formula, system, functional, remark, result
B2* -> 2 B* on Al-terminated RuAl(100), -, RPBE//rev-vdW-DF2, not checked against measurements, Δ_rE for separately adsorbed species 1.10 eV
Al(Me-amd)(C2H5)2(ads) → Al(C2H5)2(ads) + Me-amd(ads) on RhAl(110) (Al/Rh-terminated), "Me-amd: N,N'-dimethylacetamidinate", optB88-vdW//rev-vdW-DF2, this method puts whole depositions too far uphill, Δ_rE for separately adsorbed species 0.20 eV
"TiN (100), bare", "reaction [CHO2]* + MoO2Cl2 → Cl* + [CHO2]MoO2Cl* at a full inhibitor layer of HCOOH (bound by HCOOH → CHO2* + ½ H2; 5.6 per nm²), surface cell area 1.78 nm²", rev-vdW-DF2//r2SCAN+rVV10, not checked against measurements; in the adsorbed product the ligand only bridges to the surface, energy of the adsorbed products relative to the separated reactants -0.04 eV
reaction Ti(CH3CH(CH3)O)4* → Ti(CH3CH(CH3)O)3* + CH3CH(CH3)O* on Si-terminated C54-TiSi2(111), -, rev-vdW-DF2, this method puts whole depositions too far uphill, Δ_rE for separately adsorbed species -0.16 eV
the reaction SiI3CH2CHCH2* → SiI2CH2CHCH2* + I* on Si-terminated PtSi(011) (axes b < a < c), -, r2SCAN+rVV10//rev-vdW-DF2, not checked against measurements, Δ_rE for separately adsorbed species -1.65 eV
bond-switching model of amorphous SiO2 at normal density, "reaction Si-O + NH3 → Si-NH2 + H-O of one molecule with one Si-O bond, minimum encountered when sampling such bonds", r2SCAN+rVV10, this method missed its lab check on reaction energies; the glass is a bond-switching model, "Δ_rE relative to the infinitely separated molecule and glass, negative if exoergic -0.44 eV"
the reaction Ru(CH2CHCH2)2(cod)* + O* → Ru(CH2CHCH2)(CH2CCH2)(cod)* + OH* on Ru(0001), "cod: 1,5-cyclooctadiene", optB88-vdW//rev-vdW-DF2, this method puts whole depositions too far uphill; a bond is so stretched that an adsorbate may be little more than its pieces, Δ_rE for separately adsorbed species -0.96 eV
otherwise H-covered Si(110), "reaction GeH3* → GeH* + H2(g) (elimination from an adsorbed fragment; the group's H leaves with one of its own H atoms) at two bonded surface atoms (Ge-GeH3 and Ge-H), 1.25 nm² cell", r2SCAN+rVV10, not checked against measurements; the surface rearranged as it relaxed, ΔE_rxn (separated products) 1.56 eV; reaction energy with products still adsorbed 1.46 eV; energy cost of desorbing the gaseous product from the surface 0.11 eV
H2* dissociation to 2 H* on Mo(110) pre-covered with 8.0 H atoms/nm², supercell area of 1.12 nm², rev-vdW-DF2, not checked against measurements; it may split as it lands, Δ_rE for separately adsorbed species -0.99 eV
the reaction W(CO)3* → W(CO)2* + CO* on Si-terminated tetragonal WSi2(112), -, optB88-vdW//rev-vdW-DF2, this method puts whole depositions too far uphill, Δ_rE for separately adsorbed species 0.45 eV
clean tungsten (110) surface, "reaction Ru(tmm)(CO)3 → C7H5O3Ru* + H* (by C-H scission; Ru(tmm)(CO)3 = tricarbonyl(trimethylenemethane)ruthenium), surface cell area 1.13 nm²", optB88-vdW//r2SCAN+rVV10, not checked against measurements, energy of the adsorbed products relative to the separated reactants -5.52 eV
a-HfO2 slab with 6.7 surface OH per nm², "reaction OH* + ethanedithiol → C2H5S2* + H2O (ethanedithiol = 1,2-ethanedithiol), surface cell area 1.19 nm²", HSE06-D3(BJ)//r2SCAN+rVV10, not checked against measurements; one patch of a glass that a learned potential made; the product isn't quite the equation's, energy of the adsorbed products relative to the separated reactants -0.84 eV; ΔE_rxn (separated reactants → separated products) -0.46 eV
reaction Mo(N(CH3)2)* → Mo* + N(CH3)2* on Si-terminated hexagonal MoSi2(10-11), -, r2SCAN+rVV10//rev-vdW-DF2, this method puts whole depositions too far uphill, Δ_rE for separately adsorbed species 0.62 eV
the reaction SiH2F2* → SiH2F* + F* on Ni-terminated δ-Ni2Si(100) (axes b < a < c), -, RPBE//rev-vdW-DF2, not checked against measurements, Δ_rE for separately adsorbed species 0.50 eV
bare (10-10) facet of AlN, "etch step *NH2 + *NH → *N + NH3(g) (NH3 forming from NH2 and a neighbouring NH; once the site has reacted with 3 HF), 0.93 nm² supercell", RPBE//r2SCAN+rVV10, not checked against measurements; the initial surface may have a lower form, reaction energy including product desorption 3.71 eV; ΔE_rxn (to adsorbed products) 2.55 eV
the reaction TiBr2* + H* → TiBr* + HBr* on Al-terminated γ-TiAl(110), -, rev-vdW-DF2, this method puts whole depositions too far uphill, Δ_rE for separately adsorbed species 2.44 eV
a-Al2O3 slab with 7.2 surface OH per nm², "reaction [C5H7O2]* + Ru(tmm)(CO)3 → [C5H7O2]Ru(tmm)(CO)2* + CO (Ru(tmm)(CO)3 = tricarbonyl(trimethylenemethane)ruthenium) at a full inhibitor layer of acetylacetone (enol) (bound by Hacac + OH* → C5H7O2* + H2O; 3.6 per nm²), less one molecule per cell,, surface cell area 1.11 nm²", ωB97M-V//r2SCAN+rVV10, not checked against measurements; one patch of a glass that a learned potential made; the slab has a lower form, energy of the adsorbed products relative to the separated reactants 0.67 eV; ΔE_rxn (separated reactants → separated products) 0.79 eV
reaction RhCp(CO)2* + O* → Rh(cyclo[CCHCHCHCH])(CO)2* + OH* on Rh(211), -, optB88-vdW//rev-vdW-DF2, this method puts whole depositions too far uphill; a bond is so stretched that an adsorbate may be little more than its pieces, Δ_rE for separately adsorbed species 0.03 eV
4H-SiC(0001) covered with H, "reaction H* + H* → H2(g) (recombinative desorption) at two neighbouring top atoms (Si-H and Si-H), 0.98 nm² supercell", HSE06-D3(BJ)//r2SCAN+rVV10, not checked against measurements, ΔE_rxn (separated products) 3.36 eV
Si3N4(0001) (β phase) covered by NH2 at 6.0 per nm² and NH at 6.0 per nm², "etch step (*N)2(*NH)SiF + ClF3(g) → (*N)2SiF2 + *NH(ClF2) (ClF3 breaking the Si-N back bond (to *NH)), 1.50 nm² supercell", RPBE//r2SCAN+rVV10, not checked against measurements, reaction energy relative to the separated reactants 3.44 eV
"Ta(NH)Cl2_ads → Ta(HCl)NCl_ads on TaN(10-11) (ε phase, N surface termination)", -, RPBE//rev-vdW-DF2, this method puts whole depositions too far uphill, Δ_rE for separately adsorbed species 2.38 eV
amorphous MoO3 with 4.1 OH/nm² (model of the native oxide on Mo), "reaction O-H* + Ru(tmm)(CO)3 → O-Ru(CO)3(tmm·H)* (Ru(tmm)(CO)3 = tricarbonyl(trimethylenemethane)ruthenium) at a full inhibitor layer of acetic acid (bound by AcOH + OH* → C2H3O2* + H2O; 4.1 per nm²), less one molecule per cell,, surface cell area 1.46 nm²", optB88-vdW//r2SCAN+rVV10, not checked against measurements; a structure isn't fully relaxed; one patch of a glass that a learned potential made; the reference layer relaxed to a lower form, energy of the adsorbed products relative to the separated reactants -0.84 eV
"OH-covered Cu2O(100) (5.6 bridging OH per nm²), a model for native Cu oxide", "reaction [C5H7O2]* + Ru(tmm)(CO)3 → [C5H7O2]Ru(tmm)(CO)2* + CO (Ru(tmm)(CO)3 = tricarbonyl(trimethylenemethane)ruthenium) at a full inhibitor layer of acetylacetone (enol) (bound by Hacac + OH* → C5H7O2* + H2O; 2.8 per nm²), less one molecule per cell,, surface cell area 1.43 nm²", rev-vdW-DF2//r2SCAN+rVV10, not checked against measurements, energy of the adsorbed products relative to the separated reactants 1.15 eV
"amorphous silicon nitride with excess silicon and 13 at.% incorporated H (SiN:H, simulated as Si52N56H16)", "reaction Si-Si + H2O → Si-OH + H-Si of one molecule with one Si-Si bond, one typical site, d(Si–Si) = 2.5 Å, attacked Si bound to 3 N + 1 Si, leaving Si to 3 N + 1 Si, ∠(attacked–leaving–neighbor) = 81°, 109°, 133°", rev-vdW-DF2 on r2SCAN+rVV10 geometries, the same calculation in r2SCAN+rVV10 missed its lab check on reaction energies; the glass is a bond-switching model; the attacked bond doesn't fully break, "Δ_rE relative to the infinitely separated molecule and glass, negative if exoergic -0.15 eV"